DFT results

Compound & Space group & System & Method & Remark & Result \\
\hline
Pb$_{6}$SeS$_{5}$ & P-62m, hexagonal & - & DFT-r2SCAN & - & bulk modulus 55 GPa \\
Zr3Ni4Sb2As2 & Fmm2 & neutral As vacancy, 33-atom cell, from the pure elements & DFT-HSE06 & doubtful: it includes the strain energy of another functional's geometry & ΔE$_{f}$ 5.3 eV \\